Simulation summary

Task: estimate the r2SCAN result for RhSe3Y4 (space group Cmcm).
Answer: net magnetic moment 0.00 μB/atom